At the PW6B95-D3(BJ)//ωB97X-D3(BJ) level, the gas-phase addition of CH3OH to Nb((CH3)3CN)(N(CH3)2)3 to give Nb((CH3)3CNH)(N(CH3)2)3(CH3O) (with CH3OH as the second reactant) (remark: not checked against measurements) shows an activation enthalpy at 298 K relative to the separated reactants on the singlet surface of 23.2 kJ mol⁻¹.
At the r2SCAN-D4//ωB97X-D3(BJ) level, the gas-phase oxidative addition Rh(C2H4)2(acac) + SiH2Cl2 → RhH(SiHCl2)(C2H4)2(acac) (acac: acetylacetonate) (remark: the same calculation in ωB97M-V missed its lab check on activation energies) shows an activation enthalpy at 298 K relative to the separated reactants on the singlet surface of 2.4 kJ mol⁻¹.